* Zr4RhAg (P4/mmm): r2SCAN plasma frequency 3.57 eV, rms Fermi velocity 4.01 ×10⁵ m/s, resistivity times mean free path 16.8 ×10⁻¹⁶ Ω m², lowest plasma frequency 2.59 eV, highest plasma frequency 3.97 eV, resistivity times mean free path along best axis 13.5 ×10⁻¹⁶ Ω m²
* Sc12ZrAl3 (P4/mmm): r2SCAN magnetisation 0.075 T, spin polarisation at Fermi level -10 %
* hexagonal lanthanum platinum tin hydride (LaPtSnH2) (P6_3/mmc): r2SCAN states at the Fermi level 0.24 per eV per atom
* NaSn2Sb2 (R-3m): r2SCAN+rVV10 plasma frequency 2.99 eV, rms Fermi velocity 4.71 ×10⁵ m/s, resistivity times mean free path 28.3 ×10⁻¹⁶ Ω m², lowest plasma frequency 2.46 eV, highest plasma frequency 3.22 eV, resistivity times mean free path along best axis 26.0 ×10⁻¹⁶ Ω m²
* orthorhombic Ba4Pt3Zn intermetallic (Pmm2): r2SCAN nearest neighbours (Pt–Zn) 2.60 Å, nearest neighbours (Pt–Pt) 2.98 Å, nearest neighbours (Ba–Pt) 3.22 Å
* Y3ZrIn4 (P4/mmm): r2SCAN states at the Fermi level 0.45 per eV per atom
* monoclinic lithium niobium oxide (LiNb3O8) (Cm): r2SCAN electron mass (along b) 2.6 m_e, electron mass (along a) 6.2 m_e
* monoclinic C13H9N3O5 (P2_1): r2SCAN+rVV10 nearest neighbours (H–N) 1.01 Å, nearest neighbours (C–H) 1.08 Å, nearest neighbours (O–N) 1.22 Å, nearest neighbours (C–O) 1.23 Å, nearest neighbours (C–C) 1.38 Å
* triclinic B4Li6O12Zn3 (P-1): r2SCAN formation energy -2.31 eV/atom
* orthorhombic Ti2NbIn intermetallic (Cmcm): r2SCAN nearest neighbours (Ti–Nb) 2.74 Å, nearest neighbours (Ti–In) 2.84 Å
* tetragonal lanthanum platinum silicide (LaPt3Si) (P4mm): r2SCAN mean Bader charge (La) 1.72 e, mean Bader charge (Pt) -1.08 e, mean Bader charge (Si) 1.51 e
* K3PbRh3O8 (R-3m): r2SCAN electron mass (in the ab plane) 1.8 m_e, electron mass (along c) 1.2 m_e
* cubic thallium protactinium tungsten oxide (Tl2PaWO6) (Fm-3m): r2SCAN volume 14.7 Å³/atom
* monoclinic Cu2O10P2U (C2/m): r2SCAN shifted to the HSE06 gap onset of direct absorption at 1 per μm 4.17 eV, computed onset above band gap 0.13 eV, onset of direct absorption at 10 per μm 4.23 eV, direct absorption at 589 nm 0.00 per μm, efficiency of an ideal solar cell 0.5 μm thick by direct absorption 0.0 %
* tetragonal Sr5Mg4In intermetallic (P4/mmm): r2SCAN mean Bader charge (Sr) 1.17 e, mean Bader charge (Mg) -1.07 e, mean Bader charge (In) -1.55 e
* D019 Co3Mo: r2SCAN+SOC orbital moments (spins along c, Mo) -0.004 μB, orbital moments (spins along c, Co) 0.052 μB, orbital moments (spins along a, Mo) 0.002 μB, orbital moments (spins along a, Co) 0.048 μB
* monoclinic BiC2La2 (C2/c): r2SCAN states at the Fermi level per eV per atom of its element (La 5d) 0.58, states at the Fermi level per eV per atom of its element (La 4f) 0.13, states at the Fermi level per eV per atom of its element (C 2p) 0.26, states at the Fermi level per eV per atom of its element (Bi 6s) 0.005, states at the Fermi level per eV per atom of its element (Bi 6p) 0.28
* tremolite Ca2H2Mg5O24Si8: r2SCAN nearest neighbours (H–O) 0.96 Å, nearest neighbours (Si–O) 1.59 Å, nearest neighbours (Mg–O) 2.02 Å, nearest neighbours (Ca–O) 2.32 Å
* tetragonal CdGdOSb (P4/nmm): HSE06 computed band gap 0.97 eV
* trigonal sodium calcium dysprosium fluoride (NaCaDyF6) (P3): HSE06 (remark: 4f levels left out) computed least direct gap 9.92 eV
* cubic V3Sn intermetallic (Pm-3n): r2SCAN field gradient Vzz (V) -2.77 ×10²¹ V/m², field gradient's asymmetry (V) 0.45, quadrupole coupling size (V) 3.48 MHz, highest NQR line (V) 0.730 MHz, field gradient Vzz (Sn) 2.90 ×10²¹ V/m², field gradient's asymmetry (Sn) 0.00
* orthorhombic Cl2ORu (Immm): HSE06 computed band gap 2.09 eV
* orthorhombic Zr3Co3Zn intermetallic (Cmcm): r2SCAN reflectance (450 nm) 56 %, reflectance (550 nm) 59 %, reflectance (633 nm) 59 %, reflectance (650 nm) 59 %
* orthorhombic CdF6I2Pa (Cmmm): r2SCAN+rVV10 interband ε2 (3 eV) 0.14, interband ε2 (5 eV) 1.2
* monoclinic calcium nickel oxide (CaNi2O4) (P2/c): r2SCAN+U shifted to the HSE06 gap refractive index at 589 nm (perpendicular to the ab plane) 2.30, refractive index at 589 nm (along a) 2.58, refractive index at 589 nm (along b) 2.65
* monoclinic Mn2Zn5 intermetallic (C2/c): r2SCAN volume 14.1 Å³/atom
* monoclinic bismuth manganese tin telluride (BiMnSn2Te5) (P2_1), Mössbauer hyperfine parameters of 119Sn: r2SCAN+rVV10 mean isomer shift against CaSnO3 or SnO2 3.38 mm/s
* monoclinic potassium thallium uranium sulfide (K2TlUS4) (P2/m): r2SCAN+rVV10 distance to the next valence band of its spin 0.11 eV
* orthorhombic yttrium magnesium chromium sulfide (YMgCrS4) (Imma): r2SCAN distance to the next valence band of its spin 0.00 eV
* triclinic C40H24S2 (P-1): r2SCAN+rVV10 mean Bader charge (C) -0.05 e, mean Bader charge (H) 0.06 e, mean Bader charge (S) 0.26 e
* MgSb4Se7 (C2/m): r2SCAN+SOC valence spin splitting 0.00 meV, valence spin splitting coefficient α 0.00 eV Å, conduction spin splitting 0.00 meV, conduction spin splitting coefficient α 0.00 eV Å
* LuRhSn (P-62m): r2SCAN absorption of a small sphere in water (400 to 700 nm) 12 μm²/μm³, absorption of a small sphere in water (700 to 1350 nm) 6.4 μm²/μm³